Compound, Space group, Method, Volume [Å3/atom]
Ti₁₁SnN₁₁, P4/mmm, DFT-r2SCAN, 10.5